Relaxed structures from a DFT study of Al(CH3)2Cl adsorbed on Al/Co-terminated CoAl(110) precovered with 14.3 Al per nm²

They can include metastable forms and reference structures, such as a clean host or a free molecule. Learned potentials proposed many of the starting structures, and made any amorphous part.

A slab (Al46C2ClCo32H6), relaxed in rev-vdW-DF2 with the first 32 atoms held:
87
Lattice="9.8332 0 0 -3.2777 9.2708 0 0 0 25" pbc="T T F"
Al 0 0 6
Co 2.458 0 6
Al 4.917 0 6
Co 7.375 0 6
Co -0.819 2.318 6
Al 1.639 2.318 6
Co 4.097 2.318 6
Al 6.555 2.318 6
Al -1.639 4.635 6
Co 0.819 4.635 6
Al 3.278 4.635 6
Co 5.736 4.635 6
Co -2.458 6.953 6
Al 0 6.953 6
Co 2.458 6.953 6
Al 4.917 6.953 6
Co 0.819 1.159 8.007
Al 3.278 1.159 8.007
Co 5.736 1.159 8.007
Al 8.194 1.159 8.007
Al 0 3.477 8.007
Co 2.458 3.477 8.007
Al 4.917 3.477 8.007
Co 7.375 3.477 8.007
Co -0.819 5.794 8.007
Al 1.639 5.794 8.007
Co 4.097 5.794 8.007
Al 6.555 5.794 8.007
Al -1.639 8.112 8.007
Co 0.819 8.112 8.007
Al 3.278 8.112 8.007
Co 5.736 8.112 8.007
Al 4.922 0 10.017
Al 1.638 2.315 10.007
Co 4.096 2.313 10.012
Al 6.554 2.323 10.023
Co 9.008 2.319 9.993
Co 0.816 4.638 10.002
Al 3.277 4.635 10.025
Co 5.735 4.639 10.012
Al 8.187 4.639 10.021
Al 4.918 6.948 10.027
Co -2.457 6.958 10.012
Al 0.001 6.953 10.012
Co 2.463 6.95 10.009
Al -3.275 9.268 10.006
Co -0.818 9.267 10.001
Co 4.099 9.269 10.006
Al 3.264 1.131 12.031
Co 0.817 1.15 12.007
Al 8.208 1.169 11.997
Al -0.019 3.472 11.994
Co 2.437 3.451 12.038
Al 4.908 3.468 12.016
Al 1.633 5.794 12.032
Al 6.575 5.822 12.04
Al -1.628 8.121 12.045
Co 0.835 8.102 12.017
Al 3.3 8.102 12.027
Co 5.737 1.161 12.066
Co 7.349 3.508 12.065
Co -0.811 5.803 12.054
Co 4.109 5.771 12.076
Co 5.751 8.124 12.054
Al 9.792 0.048 14.031
Al 1.492 2.389 14.025
Al 3.077 4.634 14.033
Al 1.746 9.194 14.016
Al 6.792 2.12 14.071
Al -1.464 4.619 14.074
Al -0.056 6.972 14.059
Al 4.957 7.059 14.062
Al 5.75 4.587 14.542
Al 4.14 2.303 14.659
Al 2.484 6.925 14.99
Al 2.486 0.033 15.093
Al -0.782 2.376 15.37
Al 9.642 0.118 16.677
Cl 2.031 0.093 17.442
C 9.078 2.079 17.501
H -0.561 3.169 17.471
H 5.657 7.131 17.665
H 4.283 8.259 17.662
H 8.058 1.938 17.885
C 5.366 8.177 17.851
H -0.041 1.755 18.28
H 5.55 8.402 18.913

A slab (Al46C2ClCo32H6), relaxed in rev-vdW-DF2 with the first 32 atoms held:
87
Lattice="9.8332 0 0 -3.2777 9.2708 0 0 0 25" pbc="T T F"
Al 0 0 6
Co 2.458 0 6
Al 4.917 0 6
Co 7.375 0 6
Co -0.819 2.318 6
Al 1.639 2.318 6
Co 4.097 2.318 6
Al 6.555 2.318 6
Al -1.639 4.635 6
Co 0.819 4.635 6
Al 3.278 4.635 6
Co 5.736 4.635 6
Co -2.458 6.953 6
Al 0 6.953 6
Co 2.458 6.953 6
Al 4.917 6.953 6
Co 0.819 1.159 8.007
Al 3.278 1.159 8.007
Co 5.736 1.159 8.007
Al 8.194 1.159 8.007
Al 0 3.477 8.007
Co 2.458 3.477 8.007
Al 4.917 3.477 8.007
Co 7.375 3.477 8.007
Co -0.819 5.794 8.007
Al 1.639 5.794 8.007
Co 4.097 5.794 8.007
Al 6.555 5.794 8.007
Al -1.639 8.112 8.007
Co 0.819 8.112 8.007
Al 3.278 8.112 8.007
Co 5.736 8.112 8.007
Al 0.002 0.005 10.027
Co 2.456 0.003 10.014
Al 1.629 2.314 10.017
Co 4.092 2.312 9.997
Al 6.56 2.32 10.027
Co 9.008 2.321 10.022
Co 0.811 4.638 9.997
Al 3.286 4.638 10.012
Co 5.739 4.633 10.016
Al 8.188 4.633 10.031
Co 2.468 6.948 9.993
Al 4.923 6.947 10.023
Co -2.456 6.961 10.006
Al -0.003 6.96 10.007
Al 1.635 9.267 10.004
Co 4.103 9.27 10.003
Co 5.743 1.111 12.012
Al 3.281 1.172 12.042
Al 8.194 1.158 12.042
Al 4.881 3.421 12.001
Al -0.019 3.495 12.042
Co 2.428 3.497 11.993
Co -0.801 5.815 12.037
Al 1.649 5.817 11.976
Al 6.589 5.84 12.015
Co 0.796 8.13 12.03
Al 3.273 8.082 11.985
Co 0.826 1.161 12.075
Co 7.334 3.494 12.127
Co 4.154 5.757 12.104
Al -1.646 8.112 12.051
Co 5.727 8.122 12.056
Al 1.62 2.463 14.02
Al 3.036 4.736 14.03
Al 0.144 6.855 14.044
Al 1.793 9.164 14.043
Al 6.539 2.101 14.061
Al -1.509 4.765 14.095
Al 4.768 7.118 14.092
Al 6.477 9.212 14.083
Al 5.719 4.615 14.304
Al 2.472 0.012 14.694
Al 8.991 2.354 14.898
Al 4.086 2.382 15.161
Al 2.407 6.934 15.428
Al 4.246 5.422 16.535
Cl 3.899 3.141 17.377
C 2.493 6.535 17.498
H 1.393 6.659 17.518
H 6.542 5.391 17.673
H 5.879 7.042 17.669
C 5.625 5.981 17.821
H 2.619 5.609 18.093
H 2.944 7.36 18.067
H 5.288 5.842 18.861

A slab (Al46C2ClCo32H6), relaxed in rev-vdW-DF2 with the first 32 atoms held:
87
Lattice="9.8332 0 0 -3.2777 9.2708 0 0 0 25" pbc="T T F"
Al 0 0 6
Co 2.458 0 6
Al 4.917 0 6
Co 7.375 0 6
Co -0.819 2.318 6
Al 1.639 2.318 6
Co 4.097 2.318 6
Al 6.555 2.318 6
Al -1.639 4.635 6
Co 0.819 4.635 6
Al 3.278 4.635 6
Co 5.736 4.635 6
Co -2.458 6.953 6
Al 0 6.953 6
Co 2.458 6.953 6
Al 4.917 6.953 6
Co 0.819 1.159 8.007
Al 3.278 1.159 8.007
Co 5.736 1.159 8.007
Al 8.194 1.159 8.007
Al 0 3.477 8.007
Co 2.458 3.477 8.007
Al 4.917 3.477 8.007
Co 7.375 3.477 8.007
Co -0.819 5.794 8.007
Al 1.639 5.794 8.007
Co 4.097 5.794 8.007
Al 6.555 5.794 8.007
Al -1.639 8.112 8.007
Co 0.819 8.112 8.007
Al 3.278 8.112 8.007
Co 5.736 8.112 8.007
Al 4.922 0 10.014
Co 7.377 -0.001 10.005
Al 1.637 2.316 10.009
Co 4.096 2.313 10.012
Al 6.554 2.324 10.025
Co 9.007 2.321 9.996
Co 0.816 4.637 10.006
Al 3.276 4.635 10.025
Co 5.736 4.639 10.013
Al 8.187 4.639 10.025
Co 2.464 6.949 10.008
Al 4.918 6.948 10.027
Co -2.457 6.958 10.011
Al 0 6.952 10.01
Al -3.276 9.269 10.005
Co -0.819 9.267 9.998
Al 3.259 1.128 12.024
Co 0.812 1.151 12.007
Al 8.203 1.169 11.998
Co 2.439 3.449 12.046
Al -0.021 3.476 12.003
Al 4.908 3.471 12.013
Al 1.63 5.796 12.034
Al 6.575 5.825 12.041
Al -1.631 8.127 12.043
Co 0.835 8.101 12.003
Al 3.296 8.104 12.027
Co 5.729 1.161 12.063
Co 7.349 3.508 12.079
Co -0.812 5.811 12.054
Co 4.105 5.773 12.073
Co 5.746 8.125 12.051
Al 9.785 0.047 14.032
Al 1.491 2.38 14.028
Al 3.072 4.644 14.037
Al 1.72 9.192 14.008
Al 6.777 2.103 14.07
Al -1.458 4.644 14.085
Al -0.062 7.002 14.059
Al 4.955 7.057 14.059
Al 5.754 4.58 14.526
Al 4.133 2.313 14.635
Al 2.488 6.936 14.994
Al 2.47 0.05 15.134
Al -0.802 2.383 15.339
Al -2.993 9.028 16.657
H 3.282 0.424 17.152
C -0.982 9.231 17.356
H 6.496 6.629 17.488
Cl -0.609 1.767 17.579
H 4.999 7.564 17.69
H -0.77 8.223 17.744
C 6.094 7.611 17.786
H 1.916 0.591 18.18
H 6.34 7.778 18.847

A slab (Al46C2ClCo32H6), relaxed in rev-vdW-DF2 with the first 32 atoms held:
87
Lattice="9.8332 0 0 -3.2777 9.2708 0 0 0 25" pbc="T T F"
Al 0 0 6
Co 2.458 0 6
Al 4.917 0 6
Co 7.375 0 6
Co -0.819 2.318 6
Al 1.639 2.318 6
Co 4.097 2.318 6
Al 6.555 2.318 6
Al -1.639 4.635 6
Co 0.819 4.635 6
Al 3.278 4.635 6
Co 5.736 4.635 6
Co -2.458 6.953 6
Al 0 6.953 6
Co 2.458 6.953 6
Al 4.917 6.953 6
Co 0.819 1.159 8.007
Al 3.278 1.159 8.007
Co 5.736 1.159 8.007
Al 8.194 1.159 8.007
Al 0 3.477 8.007
Co 2.458 3.477 8.007
Al 4.917 3.477 8.007
Co 7.375 3.477 8.007
Co -0.819 5.794 8.007
Al 1.639 5.794 8.007
Co 4.097 5.794 8.007
Al 6.555 5.794 8.007
Al -1.639 8.112 8.007
Co 0.819 8.112 8.007
Al 3.278 8.112 8.007
Co 5.736 8.112 8.007
Al 4.919 0 10.02
Al 1.637 2.312 10.012
Co 4.097 2.317 10.008
Al 6.555 2.326 10.022
Co 9.012 2.321 9.993
Co 0.815 4.636 9.998
Al 3.277 4.637 10.02
Co 5.735 4.641 10.014
Al 8.186 4.636 10.02
Al 4.917 6.949 10.022
Co -2.457 6.952 10.011
Al -0.001 6.956 10.02
Co 2.461 6.954 10.007
Al -3.271 9.268 10.013
Co -0.819 9.268 10.008
Co 4.1 9.268 10.002
Co 0.836 1.133 12.043
Al 3.277 1.156 12.023
Co 5.752 1.162 12.046
Al 8.209 1.171 11.98
Al -0.02 3.471 11.988
Co 2.438 3.464 12.032
Al 4.905 3.47 12.016
Co -0.816 5.79 12.047
Al 1.626 5.8 12.012
Al -1.646 8.095 12.047
Co 0.817 8.126 12.048
Al 3.29 8.102 12.027
Co 5.736 8.122 12.045
Co 7.348 3.506 12.082
Co 4.106 5.782 12.066
Al 6.573 5.819 12.051
Al 1.41 2.483 14.048
Al 3.064 4.671 14.025
Al 1.801 9.223 14.029
Al 9.676 0.066 14.059
Al 6.752 2.128 14.063
Al -1.443 4.589 14.088
Al -0.004 6.869 14.055
Al 4.964 7.044 14.076
Al 5.734 4.583 14.527
Al 2.437 0.041 14.628
Al 4.084 2.323 14.639
Al 2.491 6.957 15.026
Al 8.995 2.288 15.419
Al -1.094 5.051 16.808
H 1.5 5.111 17.088
H 6.76 6.663 17.204
H 0.785 6.716 17.449
H 6.228 4.996 17.514
Cl 8.837 2.718 17.625
C 0.645 5.626 17.555
C 7.07 5.697 17.635
H 0.664 5.393 18.634
H 7.228 5.841 18.718

A slab (Al46C2ClCo32H6), relaxed in rev-vdW-DF2 with the first 32 atoms held:
87
Lattice="9.8332 0 0 -3.2777 9.2708 0 0 0 25" pbc="T T F"
Al 0 0 6
Co 2.458 0 6
Al 4.917 0 6
Co 7.375 0 6
Co -0.819 2.318 6
Al 1.639 2.318 6
Co 4.097 2.318 6
Al 6.555 2.318 6
Al -1.639 4.635 6
Co 0.819 4.635 6
Al 3.278 4.635 6
Co 5.736 4.635 6
Co -2.458 6.953 6
Al 0 6.953 6
Co 2.458 6.953 6
Al 4.917 6.953 6
Co 0.819 1.159 8.007
Al 3.278 1.159 8.007
Co 5.736 1.159 8.007
Al 8.194 1.159 8.007
Al 0 3.477 8.007
Co 2.458 3.477 8.007
Al 4.917 3.477 8.007
Co 7.375 3.477 8.007
Co -0.819 5.794 8.007
Al 1.639 5.794 8.007
Co 4.097 5.794 8.007
Al 6.555 5.794 8.007
Al -1.639 8.112 8.007
Co 0.819 8.112 8.007
Al 3.278 8.112 8.007
Co 5.736 8.112 8.007
Al 4.919 -0.001 10.016
Co -0.82 2.321 9.995
Al 1.639 2.313 10.017
Co 4.096 2.318 10.005
Al 6.556 2.326 10.02
Co 0.814 4.636 10.003
Al 3.277 4.637 10.018
Co 5.737 4.641 10.013
Al 8.187 4.637 10.023
Co -2.458 6.95 10.015
Al -0.003 6.954 10.022
Co 2.458 6.953 10.005
Al 4.918 6.951 10.019
Al -3.27 9.268 10.016
Co -0.819 9.268 10.008
Co 4.101 9.269 9.998
Al 3.282 1.157 12.017
Co 5.752 1.159 12.035
Al 8.213 1.166 11.977
Al -0.016 3.464 11.988
Co 2.449 3.472 12.043
Al 4.913 3.473 12.011
Al 1.631 5.802 12.014
Co 4.104 5.787 12.05
Al -1.647 8.095 12.046
Co 0.816 8.123 12.042
Al 3.291 8.102 12.021
Co 5.736 8.117 12.047
Co 0.843 1.135 12.056
Co 7.352 3.504 12.085
Co -0.816 5.785 12.065
Al 6.568 5.812 12.056
Al 3.107 4.686 14.029
Al 0.004 6.89 14.049
Al 1.809 9.22 14.021
Al 9.669 0.052 14.065
Al 6.761 2.111 14.052
Al 1.422 2.507 14.053
Al -1.448 4.565 14.092
Al 4.943 7.032 14.073
Al 2.434 0.059 14.6
Al 4.1 2.32 14.621
Al 5.77 4.578 14.579
Al 2.47 6.958 15.045
Al -0.807 2.287 15.412
Al 7.724 4.747 16.811
H -1.453 7.195 17.278
H 5.541 3.341 17.38
H 5.166 5.088 17.433
H -0.005 6.166 17.357
Cl -0.941 2.757 17.625
C 5.948 4.335 17.621
C -1.074 6.216 17.613
H 6.149 4.346 18.709
H -1.168 6.171 18.711
